bare Ta(110), Si atom (in SiH; bonded to H, and to 4 Ta of the surface) of reacted SiH2Cl2 (split into SiH (on Ta), H (on Ta) and 2 × Cl (on Ta)), coverage 0.81 per nm² by r²SCAN ΔSCF on r²SCAN+rVV10 geometries (remark: not checked against measurements; other products may be lower) => EB(Si 2p3/2) + Φ(adsorbate-free surface) − EB(Si 2p3/2, Si bonded to 2 H and 2 Cl in SiH2Cl2 gas) -5.84 eV, Si 2p3/2 core-level shift excluding final-state screening (vs. Si coordinated to 2 H and 2 Cl in SiH2Cl2 gas, adsorbate-free substrate work function added) -2.05 eV, final-state (screening) part of the Si 2p3/2 shift (relative to Si bonded to 2 H and 2 Cl in gaseous SiH2Cl2, after adding the adsorbate-free surface's work function) -3.79 eV
F/a-HfO2 at 6.7 F atoms nm⁻², Si atom (bonded to 4 F, and to O of the surface) of intact adsorbed SiF4, surface concentration Γ = 0.84 nm⁻² by PBEsol ΔSCF on r²SCAN+rVV10 geometries (remark: not checked against measurements; one small patch, and a learned potential made the glass; the surface is metastable, as it has a lower form; a bond of the surface opens) => XPS chemical shift of Si 2p3/2 vs. Si bonded to 4 F in SiF4(g) -2.44 eV
bare InP(110), Si atom (bonded to 2 N and 2 C) of intact adsorbed SiMe2(NMe2)2, coverage 0.68 per nm² by r²SCAN ΔSCF on r²SCAN+rVV10 geometries (remark: not checked against measurements) => XPS chemical shift of Si 2p3/2 relative to silicon bonded to 2 N and 2 C in gaseous BDMADMS 0.32 eV, initial-state part of the Si 2p3/2 shift (relative to Si bonded to 2 N and 2 C in gaseous SiMe2(NMe2)2) 1.53 eV, final-state (screening) part of the Si 2p3/2 shift (relative to Si bonded to 2 N and 2 C in gaseous SiMe2(NMe2)2) -1.21 eV
bare Mo(110) surface, Si atom (bonded to 3 H, and to 3 Mo of the surface) of intact adsorbed SiH3, surface concentration Γ = 0.89 nm⁻² by PBEsol ΔSCF on r²SCAN+rVV10 geometries (remark: not checked against measurements; at best metastable, as a reacted form is lower) => EB(Si 2p3/2) + Φ(adsorbate-free surface) − EB(Si 2p3/2 of Si bonded to 4 H in gas-phase SiH4) -2.58 eV